crystal	system	functional	remark	result
oxygen vacancy in low-density amorphous InGaZnO₄ (4.75 g/cm³)	26 sampled sites that can trap electrons, Fermi level at the conduction band minimum	HSE06 (relaxed in HSE06)	a learned potential made the glass; not checked against measurements	proportion of sites with equilibrium charge state 0 88 %; proportion of sites with equilibrium charge state +2 12 %
O vacancy in amorphous In–Ga–O with a cation ratio In:Ga of 1:5	32 sampled sites that can trap electrons, Fermi level at the conduction band minimum	HSE06	a learned potential made the glass; not checked against measurements	proportion of sites with equilibrium charge state 0 59 %; proportion of sites with equilibrium charge state +2 41 %
an O vacancy in amorphous Ga-Zn oxide (Ga:Zn = 2:1)	32 sampled sites that can trap electrons, Fermi level at the conduction band minimum	DD-PBE0	a learned potential made the glass; not checked against measurements	proportion of sites with equilibrium charge state 0 100 %
O vacancy in amorphous Ga–Zn–O with a cation ratio Ga:Zn of 1:5	28 sampled sites that can trap electrons, Fermi level at the conduction band minimum	HISS	a learned potential made the glass; not checked against measurements	proportion of sites with equilibrium charge state 0 100 %
O vacancy in amorphous Ga–Zn–O with a cation ratio Ga:Zn of 1:1	32 sampled sites that can trap electrons, Fermi level at the conduction band minimum	r2SCAN	a learned potential made the glass; not checked against measurements	proportion of sites with equilibrium charge state 0 66 %; proportion of sites with equilibrium charge state +2 34 %
an O vacancy in amorphous In-Ga-Zn oxide (In:Ga:Zn = 1:1:4)	24 sampled sites that can trap electrons, Fermi level at the conduction band minimum	HISS	a learned potential made the glass; not checked against measurements	proportion of sites with equilibrium charge state 0 75 %; proportion of sites with equilibrium charge state +2 25 %
an O vacancy holding two H in amorphous In-Ga oxide (In:Ga = 1:1)	8 sampled sites that can trap electrons, Fermi level at the conduction band minimum	DD-PBE0	a learned potential made the glass; not checked against measurements	proportion of sites with equilibrium charge state 0 62 %; proportion of sites with equilibrium charge state +2 38 %
an O vacancy holding two H in amorphous In-Ga-Zn oxide (In:Ga:Zn = 1:3:6)	8 sampled sites that can trap electrons, Fermi level at the conduction band minimum	HISS	a learned potential made the glass; not checked against measurements	proportion of sites with equilibrium charge state 0 88 %; proportion of sites with equilibrium charge state +2 12 %
oxygen vacancy (V_O) in amorphous indium gallium zinc oxide with In:Ga:Zn = 1:1:2	32 sampled sites that can trap electrons, Fermi level at the conduction band minimum	HISS	a learned potential made the glass; not checked against measurements	proportion of sites with equilibrium charge state 0 91 %; proportion of sites with equilibrium charge state +2 9 %